DFT results

Compound	Space group	Method	Result
Y2Ti2SiO9	C2/m	r2SCAN	electron effective mass along b 0.94 m0; m$_e$* (4° from c*) 31 m0; effective mass of electrons at an angle of 4° to the crystallographic a axis 42 m0
ClI2Ti	Cmcm	r2SCAN+U+rVV10	effective mass of electrons along the crystallographic a axis 2.5 m0; electron effective mass along b 4.5 m0; effective electron mass in the c direction 4.9 m0